Simulation summary

LDA run on tetragonal tungsten disilicide(001) surface in #139, 11.8 Å film finished: N(E) within ~0.2 eV of E_F = 0.533 states/eV per atom
SevenNet-l3i5 (machine-learned potential) run on tetragonal GaPO4 (gallium phosphate) in #82 finished: ΔH_f = -2.13 eV atom⁻¹ [experiment: GaPO4 (trigonal, P3121): formation enthalpy -1413 kJ/mol]